Formula	Space group	Theory	Estimated EC − E_5d(Ce³⁺) [eV]
GdMoO4F	P21/c	PBEsol, at the ground state's structure	0.11
scheelite-type BaMoO4	-	r2SCAN+U, at the ground state's structure	0.33
LiYSiO4	P21/c	PBEsol, at the ground state's structure	0.48
Rb2KGdI6	C2	r2SCAN+U, at the ground state's structure	0.73
trigonal BaBPO5	P3221, trigonal	r2SCAN+U, at the ground state's structure	2.32